Computed values

We ran LAK on r²SCAN geometries on an O atom (bonded to 2 In and 1 Ga; 2.73 Å from the defect) at an O vacancy holding two H (charge 0; as two H on metals; the missing O was bonded to 1 In, 1 Ga and 1 Zn; nearest metals Ga at 1.7 Å, Zn at 1.8 Å, In at 2.7 Å, Zn at 2.8 Å and In at 3.5 Å) in a-InGaZnO₄ (low density, 5.24 g/cc) (remark: such values missed their lab check; a learned potential made the glass) and found that its ¹⁷O C_Q is 4.24 MHz.